| Compound | Space group | Functional | Result |
|---|---|---|---|
| Hf2W2C3 | C2/m | r²SCAN | elastic constant (C46) -17.9 GPa |
| KEuPS4 | No. 62 | r2SCAN+rVV10 | quadrupole coupling size (Eu) 185 MHz; highest NQR line (Eu) 53.7 MHz; field gradient Vzz (P) 0.92 ×10²¹ V/m²; field gradient's asymmetry (P) 0.56 |
| K2Sr2TeO6 | No. 12 | r²SCAN | field gradient Vzz (K) -4.67 ×10²¹ V/m²; field gradient's asymmetry (K) 0.04; quadrupole coupling size (K) 6.81 MHz; highest NQR line (K) 3.40 MHz; field gradient Vzz (Sr) 10.7 ×10²¹ V/m²; field gradient's asymmetry (Sr) 0.32 |
| rubidium sodium calcium chloride (Rb2NaCaCl5) | No. 63 | r2SCAN+rVV10 | nearest neighbours (Na–Cl) 2.63 Å; nearest neighbours (Ca–Cl) 2.72 Å; nearest neighbours (Rb–Cl) 3.20 Å |
| Mg2Pd9Cu intermetallic | No. 123 | r²SCAN | formation energy -0.33 eV per atom |
| K4CuMg3F12 | Im-3m | r²SCAN | magnetisation 0.046 T |
| TmNbO4 (thulium niobate) | No. 15 | r²SCAN | mean Bader charge (Tm) 2.28 e; mean Bader charge (Nb) 2.81 e; mean Bader charge (O) -1.27 e |
| lithium thallium neptunium oxide (Li2TlNpO6) | No. 146 | r2SCAN shifted to the HSE06 gap | refractive index at long wavelengths 2.28; electronic permittivity 5.21; refractive index at 589 nm 2.42; birefringence at long wavelengths 0.003; birefringence at 589 nm 0.004; onset of direct absorption at 1 per μm 2.74 eV |
| Ba4FeRuO8 | Cmmm | r2SCAN+U | electrons per atom (filled shells, Ba 5p) 5.9; band centre from the valence band top (filled shells, Ba 5p) -10.99 eV; electrons per atom (filled shells, Fe 3d) 5.7; band centre from the valence band top (filled shells, Fe 3d) -5.67 eV; electrons per atom (filled shells, Ru 4d) 5.6; band centre from the valence band top (filled shells, Ru 4d) -3.96 eV |
| ZrNi9Zn2 intermetallic | No. 123 | r²SCAN | nearest neighbours (Ni–Ni) 2.47 Å; nearest neighbours (Ni–Zn) 2.48 Å; nearest neighbours (Zr–Ni) 2.57 Å |
| BaCuIn4 intermetallic | No. 51 | r²SCAN | resistivity times mean free path along worst axis 42.8 ×10⁻¹⁶ Ω m² |
| Ca3PbBr6Cl2 | C2/m | r2SCAN+rVV10 | energy above hull 36 meV/atom; cohesive energy 3.85 eV/atom; density 3.85 g/cm³; formation energy with spin-orbit coupling -2.054 eV/atom |
| nickel aluminum antimonide (Ni14AlSb) | No. 123 | r²SCAN | nearest neighbours (Ni–Ni) 2.43 Å; nearest neighbours (Ni–Al) 2.52 Å; nearest neighbours (Ni–Sb) 2.52 Å |
| Ba2Sr2La2Cu6O13 | No. 42 | r2SCAN+U | volume 14.3 Å³ per atom |
| ordered Ba0.5Ca0.5Se | No. 166 | r2SCAN+rVV10 | field gradient Vzz (Ba) -3.89 ×10²¹ V/m²; field gradient's asymmetry (Ba) 0.00; quadrupole coupling size (Ba) 22.2 MHz; highest NQR line (Ba) 11.1 MHz; field gradient Vzz (Ca) 0.57 ×10²¹ V/m²; field gradient's asymmetry (Ca) 0.00 |
| TaRh8 | I4/mmm | r²SCAN | mean Bader charge (Ta) 1.64 e; mean Bader charge (Rh) -0.20 e |